Computed values

## orthorhombic cesium gold protactinium telluride (CsAuPaTe₃) [Cmcm]
r²SCAN+rVV10 results
normalized first moment of the occupied Pa 5f projected density of states about the VBM: -0.70 eV
5s-projected electron count per Te site in the occupied bands: 1.7
normalized first moment of the occupied Te 5s projected density of states about the VBM: -11.35 eV
5p-projected electron count per Te site in the occupied bands: 4.5
normalized first moment of the occupied Te 5p projected density of states about the VBM: -2.75 eV

## Na2TlAg3Cl6 [C2/m]
r²SCAN+rVV10 results
normalized first moment of the occupied Cl 3p projected density of states about the VBM: -3.25 eV

## monoclinic Cu₂InGaTe₂Se₂ [C2]
r²SCAN+rVV10 results
normalized first moment of the occupied Ga 4s projected density of states about the VBM: -7.58 eV
4p-projected electron count per Ga site in the occupied bands: 1.8
5s-projected electron count per Te site in the occupied bands: 1.7
normalized first moment of the occupied Te 5s projected density of states about the VBM: -11.75 eV
5p-projected electron count per Te site in the occupied bands: 4.4
normalized first moment of the occupied Te 5p projected density of states about the VBM: -3.29 eV

## orthorhombic Ba₃GeS₅ [Pnma]
r²SCAN+rVV10 results
normalized first moment of the occupied S 3p projected density of states about the VBM: -1.91 eV

## monoclinic cesium magnesium neptunium sulfide (Cs₂MgNp₂S₆) [C2/m]
r²SCAN+rVV10 results
normalized first moment of the occupied S 3p projected density of states about the VBM: -1.92 eV

## monoclinic rubidium silver scandium bromide (RbAgScBr₅) [C2/c]
r²SCAN+rVV10 results
normalized first moment of the occupied Br 4p projected density of states about the VBM: -2.07 eV

## Cu2AuPS4 [I-42m]
r2SCAN meta-GGA results
normalized first moment of the occupied S 3p projected density of states about the VBM: -4.51 eV

## CeTeCl [Pnma]
r²SCAN+rVV10 results
normalized first moment of the occupied Te 5p projected density of states about the VBM: -1.79 eV
3p-projected electron count per Cl site in the occupied bands: 5.3
normalized first moment of the occupied Cl 3p projected density of states about the VBM: -4.68 eV

## monoclinic potassium bismuth mercury sulfide (KBiHgS₃) [P2₁/m]
r²SCAN+rVV10 results
normalized first moment of the occupied Hg 5d projected density of states about the VBM: -6.21 eV
3p-projected electron count per S site in the occupied bands: 4.9
normalized first moment of the occupied S 3p projected density of states about the VBM: -1.78 eV

## Rb2LiGaSb2 [Ibam]
r²SCAN+rVV10 results
normalized first moment of the occupied Sb 5s projected density of states about the VBM: -8.49 eV
5p-projected electron count per Sb site in the occupied bands: 4.2
normalized first moment of the occupied Sb 5p projected density of states about the VBM: -1.59 eV

## triclinic Si₂C₃H₆Cl₄ [P1̄]
r²SCAN+rVV10 results
normalized first moment of the occupied Cl 3p projected density of states about the VBM: -2.29 eV

## monoclinic CaGeTe₂ [Pm]
r²SCAN+rVV10 results
normalized first moment of the occupied Te 5p projected density of states about the VBM: -2.28 eV

## monoclinic cesium lithium protactinium selenide (Cs₂LiPaSe₄) [P2/m]
r²SCAN+rVV10 results
normalized first moment of the occupied Se 4p projected density of states about the VBM: -1.48 eV

## Pu2VCl8 [C2/m]
r²SCAN+U+rVV10 results
normalized first moment of the occupied Cl 3p projected density of states about the VBM: -3.81 eV

## Tl2Mn2Br7 [P-1]
r²SCAN+U+rVV10 results
normalized first moment of the occupied Br 4p projected density of states about the VBM: -2.36 eV

## Rb2PbSn2S4 [C2/m]
r²SCAN+rVV10 results
normalized first moment of the occupied Sn 5s projected density of states about the VBM: -6.41 eV
5p-projected electron count per Sn site in the occupied bands: 2.0
3p-projected electron count per S site in the occupied bands: 4.8
normalized first moment of the occupied S 3p projected density of states about the VBM: -2.83 eV